{"formula": "zinc-blende GaAs", "sg": "F-43m", "case": "interstitial Mn, charge +2, 5 unpaired electrons, no free-carrier scattering, 1e20 defects/cm³", "xc": "PBEsol (partly with r²SCAN force constants) + T-matrix and Boltzmann transport", "remark": "the same calculation in r2SCAN missed its lab check on dopants that give free carriers; the defect's scattering is probably a little low; leaves out scattering by the defect's spin or reorientation", "lattice thermal conductivity at 200 K [W/(m K)]": 38.4, "lattice thermal conductivity at 400 K [W/(m K)]": 20.0, "lattice thermal conductivity at 600 K [W/(m K)]": 13.4}
{"formula": "sapphire (aluminum oxide)", "case": "substitutional hydrogen impurity at the oxygen site, charge state -2, 1 unpaired electron, off-center H, resembling a vacancy-interstitial pair, phonon-carrier scattering neglected, defect concentration 1×10²⁰ cm⁻³, directionally averaged", "xc": "PBEsol (partly with r²SCAN force constants) + T-matrix and Boltzmann transport", "remark": "the same calculation in r2SCAN missed its lab check on dopants that give free carriers; the defect's scattering is probably a little low; leaves out scattering by the defect's spin or reorientation", "lattice thermal conductivity at 200 K [W/(m K)]": 33.6, "lattice thermal conductivity at 400 K [W/(m K)]": 17.9, "lattice thermal conductivity at 600 K [W/(m K)]": 12.7}
{"formula": "β-gallium(III) oxide", "sg": "C2/m", "case": "substitutional cerium impurity at the gallium site, octahedral Ga site, +1 charge state, free-carrier scattering neglected, defect concentration 1×10²⁰ cm⁻³, directionally averaged", "xc": "HSE06 (partly with r²SCAN force constants) + T-matrix and Boltzmann transport", "remark": "the same calculation in r2SCAN missed its lab check on dopants that give free carriers; the defect's scattering is probably a little low", "lattice thermal conductivity at 200 K [W/(m K)]": 17.4, "lattice thermal conductivity at 400 K [W/(m K)]": 9.17, "lattice thermal conductivity at 600 K [W/(m K)]": 6.41}
{"formula": "ZnInGaO4", "sg": "R3m", "case": "Mn on Ga's site, ordered model, neutral, 4 unpaired electrons, 1e20 defects/cm³, averaged over directions", "xc": "r²SCAN + T-matrix and Boltzmann transport", "remark": "this method missed its lab check; leaves out scattering by the defect's spin or reorientation; the real, disordered material conducts heat much less well", "lattice thermal conductivity at 200 K [W/(m K)]": 40.4, "lattice thermal conductivity at 400 K [W/(m K)]": 16.4, "lattice thermal conductivity at 600 K [W/(m K)]": 10.2}